Computed values

With RPBE on r²SCAN geometries, we obtain for one impact of a neutral 15 eV He atom on clean W(100) surface (incident along the normal, on a line that passes 1.16 Å from W at the top and 1.63 Å from W at the top, slab at 0 K, at the moment of the greatest force on the projectile) (remark: not checked against measurements; one trajectory, not a mean) a relative potential energy (reference: substrate at rest, projectile far from the surface) of 12.18 eV. Calculations on one impact of a neutral 35 eV Ar atom on Si(100)-(2×1) surface with all dimers doubly occupied by Cl (one per dimer atom) (incident along the normal, aimed at a point 0.1 Å from the highest Si atom, on a line that passes 0.75 Å from Cl 1.9 Å above the top and 0.10 Å from Si at the top, slab at 0 K, at the moment of the greatest force on the projectile) with RPBE on r²SCAN geometries (remark: not checked against measurements; one trajectory, not a mean) yield a relative potential energy (reference: substrate at rest, projectile far from the surface) of 14.39 eV.